triclinic Hg₆TeS₅ (P1) was studied in HSE06 hybrid DFT (remark: doubtful: it includes the strain energy of another functional's geometry), where its mixing energy relative to HgTe and HgS in the P3221 structure equals 15.13 meV atom⁻¹.